## Sc<sub>5</sub>Mg<sub>2</sub>Ag<sub>2</sub>Zn (space group P4/mbm, tetragonal)
r²SCAN results
reflectivity at 450 nm: 52 %
reflectivity at 550 nm: 56 %
reflectivity at 633 nm: 57 %
reflectivity at 650 nm: 57 %

## BaNi<sub>2</sub>Rh (space group R-3m, rhombohedral)
r²SCAN results
reflectivity at 450 nm: 55 %
reflectivity at 550 nm: 57 %
reflectivity at 633 nm: 59 %
reflectivity at 650 nm: 60 %

## ZrCrAs<sub>2</sub> (space group P-3m1, trigonal)
r²SCAN results
reflectivity at 450 nm: 44 %
reflectivity at 550 nm: 39 %
reflectivity at 633 nm: 43 %
reflectivity at 650 nm: 46 %

## YMg<sub>4</sub>In<sub>2</sub> (space group P4<sub>2</sub>/mnm, tetragonal)
r²SCAN results
reflectivity at 450 nm: 60 %
reflectivity at 550 nm: 63 %
reflectivity at 633 nm: 65 %
reflectivity at 650 nm: 65 %

## TiRh<sub>3</sub>Ge<sub>2</sub> (space group P6<sub>3</sub>/mmc, hexagonal)
r²SCAN results
reflectivity at 450 nm: 59 %
reflectivity at 550 nm: 56 %
reflectivity at 633 nm: 54 %
reflectivity at 650 nm: 53 %

## HfPdAl2 (space group P4/mmm)
r²SCAN results
reflectivity at 450 nm: 49 %
reflectivity at 550 nm: 52 %
reflectivity at 633 nm: 57 %
reflectivity at 650 nm: 58 %

## Ag<sub>2</sub>Au<sub>4</sub>Sb (space group I4/mmm, tetragonal)
r²SCAN results
reflectivity at 450 nm: 64 %
reflectivity at 550 nm: 70 %
reflectivity at 633 nm: 67 %
reflectivity at 650 nm: 68 %

## CaLaZnSn (space group F-43m, cubic)
r²SCAN results
reflectivity at 450 nm: 65 %
reflectivity at 550 nm: 54 %
reflectivity at 633 nm: 43 %
reflectivity at 650 nm: 42 %